Calculated properties

rev-vdW-DF2 gives the reaction Al(N(CH$_{3}$)$_{2}$)2* + ZrF$_{4}$* → Al(N(CH$_{3}$)$_{2}$)2F* + ZrF$_{3}$* on Al-terminated D023-ZrAl$_{3}$(110) a d(Zr–F) at the transition state for the bond being cleaved of 2.49 Å, a length of the forming Al-F bond in the transition state of 2.29 Å, a magnitude of the imaginary frequency at the transition state in the rigid-slab approximation of 159 1/cm, a transition-state net Bader charge of the adsorbate of -1.89 e and a ΔE$_{ZPE}$‡ for the forward reaction of -0.01 eV.